Simulation summary

[r2SCAN meta-GGA] RaTe (Fm-3m), (001) surface, 10.7 Å film: calculated Eg (direct) = 2.261 eV